Computed values

Q: What does DFT-PBEsol give for KScSn2O6 [Amm2, orthorhombic]?
A: The calculated smallest direct gap is 2.076 eV.

Task: estimate the PBE+D3(BJ) result for ZnSnF6 [Pm, monoclinic] (under biaxial strain of +1% in the (100) plane).
Answer: calculated smallest direct gap 1.856 eV

Q: What does DFT-HSE06 give for BaPbTi2O6 [Pmm2, orthorhombic] (lattice parameters set to BaPbZr2O6 values)?
A: The calculated smallest direct gap is 3.213 eV.

Task: estimate the DFT-PBE result for HfSn3O8 [P2/m, monoclinic] (remark: doubtful).
Answer: calculated smallest direct gap 1.342 eV

Task: estimate the GLLB-SC result for CdZn3S2Se2 [P3m1, trigonal] (-3.6% (0001) biaxial strain, out-of-plane dimension fixed).
Answer: calculated smallest direct gap 1.587 eV

Task: estimate the GW (G0W0 from PBE) result for YAl3N4 [Cmmm, orthorhombic] (under biaxial strain of +3% in the (001) plane).
Answer: calculated smallest direct gap 2.700 eV

Q: What does GW (G0W0 from PBE) give for ZrHfO4 [I-4m2] (-1.5% biaxial strain in the (001) plane)?
A: The calculated smallest direct gap is 6.324 eV.

Task: estimate the MS2 result for Cs2PdI6 [I4/mmm, tetragonal].
Answer: calculated smallest direct gap 1.063 eV